Computed values

Q: What does optB86b-vdW on r2SCAN geometries give for Ru on Si's site in IrSi in Pnma (rich limits set by the pure elements or spontaneous vacancies, ignoring other compounds) (remark: not checked against measurements)?
A: The solution energy of Ru under Ir-rich conditions, relative to bulk Ru is 2.13 eV and the solution energy of Ru under Si-rich conditions, relative to bulk Ru is 3.43 eV.

Q: What does r2SCAN give for an O vacancy with extra H near the As-terminated In0.5Ga0.5As(001)/Al2O3 interface (2.8 Å into the amorphous Al2O3 from interface 1, the upper As-terminated (001) face of In0.5Ga0.5As against Al2O3) (remark: one site in one model; shallow levels aren't counted)?
A: The stable charge state q for EF anywhere in the In0.5Ga0.5As band gap is 1 e.